DFT results

- CaGa [Cmcm], (100) surface, 7.9 Å film: DFT-PBEsol surface formation energy 0.81 J m⁻²
- SrLaBi [I4/mmm], (100) surface, 7.3 Å film: PET-MAD-S 1.6 (machine-learned potential) surface formation energy 0.70 J m⁻²
- ferroelectric LiNbO3(11-20) surface [R3c, #161], 10.4 Å thick film: PET-OMAD-S (machine-learned potential) surface formation energy 1.11 J m⁻²
- CdPbSSe(11-20) surface [R3m, #160], 6.1 Å thick film: vdW-DF-C09 (remark: doubtful: it includes the strain energy of another functional's geometry) surface formation energy 0.64 J m⁻²